{"compound": "Mn₂NiPtS₄O₁₆", "space_group": "C2/m", "method": "LDA+U", "remark": "doubtful: it includes the strain energy of another functional's geometry", "formation energy referenced to the P3̄m1 phases of MnNiS₂O₈ and MnPtS₂O₈ [meV atom⁻¹]": -2.652}